Computed values

wurtzite ZnO doped with 50% Ca on the cation sites, 0 GPa, Zn24Ca24O48 quasirandom supercell, single configuration by r²SCAN (remark: not checked against measurements) → static dielectric constant perpendicular to c at fixed strain 8.73, εzz (static, z ∥ c) at constant strain 13.97